Computed values

Calculations on InAu$_2$PbSn$_2$ [R3m] with MACE-MPA-0 (machine-learned potential) yield an elastic constant C44 of 17.06 GPa.

Calculations on V$_2$ReRu [Fm$\bar{3}$m] with PBE (remark: without LO-TO splitting) yield a highest zone-center phonon frequency of 241 cm⁻¹.

Calculations on Al5P4As [I-4] (-2.4% uniaxial strain along [001]) with PBE+D3(BJ) yield a calculated smallest direct gap of 2.063 eV.

With MS2, we obtain for CsKCl2 [R-3m] (+0.5% biaxial strain in the (0001) plane) a volume of 36.7 Å³ per atom.

With PBEsol, we obtain for HgZnSTe [P3m1] (under biaxial strain of -0.75% in the (0001) plane) a volume of 26.4 Å³ per atom.

With PBEsol, we obtain for rhombohedral LaAlO$_3$ (under biaxial strain of +3% in the (11$\bar{2}$0) plane) a strain normal to the (11-20) plane of -1.875 %.

With rev-vdW-DF2, we obtain for GeBi$_2$Sb$_2$Te$_7$ [P3m1] a lattice constant a of 4.346 Å, a lattice constant c of 23.82 Å, a density of 6.934 g/cm³, a mean distance to the nearest neighbour of 3.055 Å, a shortest distance from Bi to its first shell of neighbours of 3.074 Å and a longest distance from Bi to its first shell of neighbours of 3.271 Å.

With vdW-DF-cx, we obtain for KAlO$_2$ [Fd$\bar{3}$m] (at the lattice parameters of RbAlO$_2$) a calculated smallest direct gap of 2.990 eV.